Computed values

crystal & space group & system & method & result \\
\hline
CdMgCs$_2$Br$_6$ & P$\bar{3}$m1 & superlattice with a 1 + 1 repeat & PET-MAD-S 1.6+D3(BJ) (machine-learned potential) & shear modulus (VRH average) 6.14 GPa; Young's modulus E in the Hill approximation 16.39 GPa; largest normal-mode wavenumber at the simulation cell's Brillouin-zone center 273.5 cm^-1; ν$_H$ 0.333 \\
ZrHf$_2$CB$_2$ & P3m1 & - & PET-OMat-S (machine-learned potential) & shear modulus (VRH average) 94.01 GPa; Young's modulus E in the Hill approximation 240.4 GPa; elastic stiffness coefficient c$_{11}$ 306.3 GPa; elastic stiffness coefficient c$_{12}$ 116.5 GPa; elastic stiffness coefficient c$_{13}$ 134.9 GPa; elastic stiffness coefficient c$_{33}$ 249.3 GPa \\
LuScPBi & P2$_1$/m & superlattice with a 2 + 2 repeat & PET-OMat-S (machine-learned potential) & shear modulus (VRH average) 22.63 GPa; Young's modulus E in the Hill approximation 61.33 GPa; ν$_H$ 0.355; polycrystalline longitudinal sound velocity 3.549 km/s; polycrystalline shear wave velocity 1.683 km/s; Θ$_D$ (elastic) 195.7 K \\
V$_2$NbHfTa$_2$C$_4$ & Pm & superlattice with a 1 + 1 repeat & MACE-MPA-0 (machine-learned potential) & shear modulus (VRH average) 109.7 GPa; Young's modulus E in the Hill approximation 287.3 GPa; ν$_H$ 0.309; polycrystalline longitudinal sound velocity 6.128 km/s; polycrystalline shear wave velocity 3.221 km/s; Θ$_D$ (elastic) 464.6 K \\
AgBaAs & P6$_3$/mmc & - & GGA-PBEsol & shear modulus (VRH average) 32.72 GPa; Young's modulus E in the Hill approximation 81.25 GPa; elastic stiffness coefficient c$_{11}$ 117.0 GPa; elastic stiffness coefficient c$_{12}$ 37.83 GPa; elastic stiffness coefficient c$_{13}$ 28.91 GPa; elastic stiffness coefficient c$_{33}$ 66.71 GPa \\
NiV$_6$Si & Pm$\bar{3}$ & superlattice with a 1 + 1 repeat & MACE-MPA-0 (machine-learned potential) & shear modulus (VRH average) 75.11 GPa; Young's modulus E in the Hill approximation 195.4 GPa; largest normal-mode wavenumber at the simulation cell's Brillouin-zone center 280.6 cm^-1; ν$_H$ 0.301; polycrystalline longitudinal sound velocity 6.401 km/s; polycrystalline shear wave velocity 3.415 km/s \\
GaAlNP & Pc & superlattice with a 2 + 2 repeat & PET-MAD-S 1.6 (machine-learned potential) & shear modulus (VRH average) 64.25 GPa; Young's modulus E in the Hill approximation 162.4 GPa; ν$_H$ 0.264; empirical Vickers hardness estimate 9.702 GPa; polycrystalline longitudinal sound velocity 7.202 km/s; polycrystalline shear wave velocity 4.079 km/s \\
CoNiPtCu3 & P3m1 & 1 + 1 superlattice & EAM (force field) & shear modulus (VRH average) 52.13 GPa; Young's modulus E in the Hill approximation 140.0 GPa; elastic stiffness coefficient c$_{11}$ 241.7 GPa; elastic stiffness coefficient c$_{12}$ 117.2 GPa; elastic stiffness coefficient c$_{13}$ 89.25 GPa; elastic stiffness coefficient c$_{33}$ 258.6 GPa \\